When TcY on amorphous Al2O3 is calculated with r²SCAN with HSE06 band edges (remark: a learned potential made the glass; doubtful), the hole barrier is 4.997 eV.

We ran r²SCAN+rVV10 with HSE06 band edges on an orthorhombic PtSi(011) contact to cubic InP(110) (remark: this method failed a lab check: a barrier's change between two metals on one substrate) and found that its electron barrier is 0.45 eV and its hole barrier is 0.94 eV.

When a rhombohedral MoS₂(0001)/rhombohedral InF₃(011̄2) junction is calculated with r²SCAN+rVV10 with HSE06 band edges, the valence offset (film less substrate) is 4.76 eV and the conduction offset (film less substrate) is -0.27 eV.

We ran r²SCAN+rVV10 on I41/amd Mo2N(100) on Pm-3m TlCl(110) (remark: this method failed a lab check: work of separation) and found that its work of separation is 1.01 J/m².

We ran r²SCAN+rVV10 on NiAl(110) on CaTiO₃(100) (orthorhombic perovskite structure) (remark: this method failed a lab check: a work of adhesion's change between two substrates) and found that its work of separation is 0.95 J/m², its work of adhesion (at most twice the metal's surface energy) is 0.95 J/m² and its contact angle is 122 degrees.

When a crystalline AuCu electrode on amorphous ZrO₂ is calculated with r²SCAN with HSE06 band edges (remark: a learned potential made the glass; doubtful), the hole barrier is 3.323 eV.

When a cubic GaP(110)/orthorhombic CaSnO₃(100) junction is calculated with r²SCAN+rVV10 with HSE06 band edges, the valence offset (film less substrate) is 3.47 eV and the conduction offset (film less substrate) is 1.48 eV.

We ran r²SCAN+rVV10 on cubic YSe(100) with an orthorhombic AuSn₄(010) overlayer and found that its work of separation is 1.36 J/m², its shortest distance across is 3.06 Å and its contact potential is 1.53 eV.

When a hexagonal Mg(0001) contact to zircon-type CaCrO₄(100) is calculated with r²SCAN+rVV10 with HSE06 band edges (remark: this method failed a lab check: a barrier's change between two metals on one substrate), the electron barrier is 0.17 eV and the hole barrier is 3.39 eV.

We ran r²SCAN+rVV10 on tetragonal InGaSb₂(001) [zincblende (100)] with a monoclinic Lu₂SiO₅(101̄) overlayer and found that its work of separation is 0.73 J/m², its shortest distance across is 2.28 Å and its interface dipole is -0.46 eV.

We ran HSE06 + SOC on the junction between AlAs₁₋ₓPₓ (x = 0.5) and AlAs₁₋ₓPₓ (x = 0.8125) on a (001) AlAs₀.₁₈₇₅P₀.₈₁₂₅ substrate and found that its electron barrier from the first layer into the second is -0.045 eV, its hole barrier from the first layer into the second is 0.226 eV, its calculated first layer's gap is 1.964 eV and its calculated second layer's gap is 2.146 eV.

We ran HSE06 + SOC on GaAs/Hg0.125Mg0.875S on GaAs(110) and found that its hole barrier from the first layer into the second is 2.084 eV, its calculated first layer's gap is 1.304 eV and its calculated second layer's gap is 3.422 eV.